First-principles data

formula, case, method, remark, ⁶⁷Zn quadrupolar coupling constant C_Q [MHz], η (EFG)
a-InZnO (In:Zn = 1:5), "Zn atom (with a share of the trapped electrons; neighbours O at 1.95 and 1.95 Å; nearest metal In at 2.60 Å; 4.07 Å from the defect) at interstitial H (charge -1; as a hydroxyl; nearest metals Zn at 2.5 Å, Zn at 2.5 Å, Zn at 2.6 Å, Zn at 2.7 Å and In at 2.9 Å)", HSE06 on r2SCAN geometries, "such values missed their lab check; a learned potential made the glass; it may ionize in a larger cell; metals trap two of the electrons, and in HSE06 such forms are almost never as stable as charge +1; includes a lasting rearrangement of the glass", 40.4, 0.42